RPBE//rev-vdW-DF2 gives the NH2 + O → NH + OH reaction with all species adsorbed on Ru(10-15) (remark: not checked against measurements) a reaction energy with each species adsorbed separately of 0.43 eV.

rev-vdW-DF2 gives the reaction Mo(C6H6)(CO)* → Mo(C6H6)* + CO* on Mo(110) (remark: this method puts whole depositions too far uphill; close to its periodic image, so may depend on the cell's size) a reaction energy with each species adsorbed separately of 0.62 eV.

r2SCAN+rVV10 predicts that the reaction HfCl4 → HfCl3* + Cl* at a full inhibitor layer of butanethiol (bound by BuSH → C4H9S* + H*; 0.7 per nm²) on dried amorphous SiO2 with 1.4 × 10¹⁴ free OH/cm² and strained, exposed surface Si (surface cell area 1.45 nm²) (remark: not checked against measurements; one patch of a glass that a learned potential made; the slab has a lower form) has an E(adsorbed products) − E(separated reactants) of -1.21 eV.

r2SCAN+rVV10//rev-vdW-DF2 predicts that the reaction Ir(C2H4)2(Cp)* → Ir(C2H4)(Cp)* + C2H4* on Ir(211) (remark: this method puts whole depositions too far uphill) has a reaction energy with each species adsorbed separately of -1.89 eV.

RPBE//r2SCAN+rVV10 predicts that the etch step *WI3 + *I → WI4(g) (the W is an adatom, and takes I from the terrace) on W(110) with 3.5×10¹⁴ I/cm² on its terrace (1.13 nm² supercell) (remark: not checked against measurements; other bonds change too; the open-shell product is less sure) has an E_rxn to the isolated products of 4.02 eV and a reaction energy of the product desorption step of 3.81 eV.

r2SCAN+rVV10//rev-vdW-DF2 gives the reaction Mo((CH3)3CN)2(N(CH3)2)(NH)* → Mo((CH3)3CN)2(N(CH3)2)N* + H* on Mo/N-terminated β-Mo2N(001) (remark: this method puts whole depositions too far uphill; the program warned about an electronic state) a reaction energy with each species adsorbed separately of 0.12 eV.

optB88-vdW//r2SCAN+rVV10 gives the reaction Hf(MeCp)2Me(OMe) → Hf(MeCp)2(OMe)* + Me* (Hf(MeCp)2Me(OMe) = methoxo(methyl)bis(methylcyclopentadienyl)hafnium) at a full inhibitor layer of acetic acid (bound by AcOH → C2H3O2* + ½ H2; 6.7 per nm²), less one molecule per cell, on bare Cu(111) surface (surface cell area 1.48 nm²) (remark: not checked against measurements; a product has no bond to the surface, and might desorb; the inhibitors move aside, over an unknown barrier) an E(adsorbed products) − E(separated reactants) of 0.40 eV.